Simulation summary

Q: What does SCAN give for vanadium on the titanium site in TiScSi (P4/nmm, #129) (1 in 8) (remark: doubtful: it includes the strain energy of another functional's geometry)?
A: The ΔE_sub is 0.1 eV.